Computed values

formula & symmetry & case & method & remark & result \\
\hline
hexagonal MoSeTe & P63mc & P substitutional on Te, substituted fraction x = 1/8 & HSE06 & doubtful & net spin magnetisation per cell 0.000 μB; highest spin moment of any atom 0.000 μB \\
gallium nitride & - & Mn substitutional on Ga, substituted fraction x = 1/18 & SCAN & doubtful & net spin magnetisation per cell 4 μB \\